Simulation summary

| formula | symmetry | theory | mass per unit volume [g cm⁻³] | energy above the lowest-energy combination of other phases [meV atom⁻¹] | cohesive energy of the solid [eV per atom] | DOS at the Fermi level [per eV per atom] |
|---|---|---|---|---|---|---|
| TlSc₂C | P6₃/mmc, hexagonal | r2SCAN meta-GGA | 6.82 | -3 | 5.08 | 0.24 |